Calculations on Li5Tl2 (R-3m) (r2SCAN structure) with LAK + Boltzmann transport with a constant relaxation time (remark: the same calculation in r2SCAN missed its lab check on Hall coefficients for a constant mean free path; a component's sign depends on the scattering that is assumed) yield an ordinary R_H (B ∥ a, B → 0, 295 K) of -0.415 ×10⁻¹⁰ m³/C, an ordinary Hall coefficient R_0 in the low-field limit (T = 295 K, H ∥ c, negative for electrons) of 1.85 ×10⁻¹⁰ m³/C and a direction-averaged ordinary low-field Hall coefficient R_H at 295 K (negative for electrons) of 0.339 ×10⁻¹⁰ m³/C.